Computed values

Calculations on an additional zirconium atom in the amorphous Ti₃₇Al₂₇C₃₆ matrix (initially placed in the largest voids and relaxed, averaged over sites) with r2SCAN (remark: a learned potential made the glass) yield a Zr magnetic moment at the energy minimum of 0.0 μB and a dNN of Zr at its relaxed site of 2.26 Å.

With rev-vdW-DF2, we obtain for the band of the antisymmetric Si-O stretch of O bonded to two Si (one mode per cell) at the reacting site after the step O-H* + SiMe3(NMe2) → O-SiMe3* + HNMe2 on 4H-SiC(0001) surface with each topmost Si atom terminated by one OH group (A_cell = 1.0 nm²) (remark: an idealized termination; the product may have lower forms) a bond length averaged over the stretching bonds of 1.666 Å.

With scalar-relativistic ωB97M-V, we obtain for an isolated Na⁰–Ir⁰ atom pair (most stable electronic state found, E = 0 for the dissociated atoms) (remark: not checked against measurements; lacks spin-orbit coupling, which matters here) an interaction energy ΔE_int at 1.5 Å of 10.04 eV, an interaction energy ΔE_int at 1.6 Å of 6.591 eV, an interaction energy ΔE_int at 1.8 Å of 2.124 eV, an interaction energy ΔE_int at 2 Å of -0.046 eV and an interaction energy ΔE_int at 2.2 Å of -1.155 eV.

Calculations on a surface Ti atom (bonded to 5 N, and to C of the adsorbate; 0.1 Å below the adsorbate-free surface's top heavy atom) beside reacted SiMe3Cl (split into C3H9Si (on N and Ti) and Cl (on Ti)) on pristine TiN(100) (adsorbate coverage of 0.86 per nm²) with r2SCAN on r2SCAN+rVV10 geometries (remark: other products may be lower) yield a Bader charge on Ti in the ground state of 1.79 e and an atoms-in-molecules (AIM) charge on Ti with the core vacancy present and its charge counted of 1.42 e.

Calculations on S substituting for Al at the coincidence interface of Al3Sc(111) with N-terminated TiN(111) (one solute atom per 0.87 nm², matched at 1:4 surface cells, rotated by 0°, TiN strained by -3.4% and -3.4%) with r2SCAN (remark: not checked against measurements; an idealized interface, with no sites tried inside the TiN) yield a segregation energy at the most stable site, relative to a substitutional site in bulk Al₃Sc (negative = favorable segregation) of -0.52 eV.

Calculations on hcp Ru (10-11)[1-210] symmetric tilt grain boundary containing Sn (substituted for the most compressed Ru atom, one solute atom per 0.66 nm² of grain boundary) with r2SCAN (remark: this method missed its lab check) yield a solute segregation energy, referenced to a substitutional site in bulk Ru (negative values favour segregation) of -0.22 eV.

Calculations on the reaction O-Hf(C5H5)(NMe2)2* + H2O → O-Hf(NMe2)2(OH)* + CpH (co-reactant's ligand exchange; following O-H* + HfCp(NMe2)3 → O-Hf(C5H5)(NMe2)2* + HNMe2; the grafted Hf is bonded to one O of the surface) on α-cristobalite SiO2(101) with 4.9 single silanols per nm² (1.63 nm² cell) with transition-state theory on r2SCAN+rVV10 (remark: this method missed its lab check on barriers; a higher saddle may lie on the way) yield a log10 of the rate constant in s⁻¹ from the adsorbed state at 300 °C of 5.3 and a log10 of the rate constant in s⁻¹ from the adsorbed state at 400 °C of 6.5.

Calculations on Al(CH₃)₂ adsorbed on (110)-oriented, Al/Ni-terminated NiAl after predeposition of 12.8 Al atoms per nm² (lateral cell area: 0.94 nm²) with optB88-vdW//rev-vdW-DF2 (remark: the same calculation in rev-vdW-DF2 missed its lab check on clean surfaces; an adsorbed state may be short-lived) yield an E_form (ref. Al(s), CH₄(g), H₂(g)) of 0.55 eV and an adsorption energy difference from the bare surface (positive if weaker) of 0.48 eV.